Calculated properties

r2SCAN meta-GGA gives AgZn₂GaTe₄ (space group I-42m, tetragonal) a unit-cell parameter a of 6.232 Å, a lattice parameter c of 12.19 Å, a density ρ of 5.742 g/cm^3 and an average distance from each atom to its closest neighbor of 2.658 Å.